EAM (force field) predicts that NiCo₃Al₄ in Cmmm has a volume per atom of 13 A^3/atom.

rev-vdW-DF2 gives the Ag₉Cu (101) surface in P4/m (13.5 Å film) (remark: doubtful: it includes the strain energy of another functional's geometry) a γ_surf of 1.2 J/m².

HSE06+D3(BJ) predicts that P at the Se position (site 1 of 3) in Nb₂Mo₂S₅Se₃ in P1 (1 in 6) (remark: doubtful: the cells may differ in a second way, such as a distortion that only some of them made, so their differences needn't come from the stated change) has a substitution energy of 1.5 eV.

MS-B86bl gives rocksalt AmP a computed E_gap of 0.0 eV.

PET-MAD-S 1.6 (machine-learned potential) predicts that a neutral Ir vacancy in SrLaIr in P3m1 (27-atom cell, from the pure elements) has an E_f of 0.7 eV.

r²SCAN+SOC predicts that Ge at the Mo position (6-fold site) in Mo₃B₂ in P4/mbm (16.7% Ge) has a DOS near EF (about ±0.4 eV) of 0.459 states/eV per atom.

r²SCAN predicts that the Mn₂CuAs₂O₈ (001) surface in P1̄ (18.5 Å film) has a CBM depth below vacuum of 5.7 eV.

HISS gives the Cd₂SSe (110) surface in I4̄2d (6.3 Å film) a computed minimum direct band gap of 2.891 eV.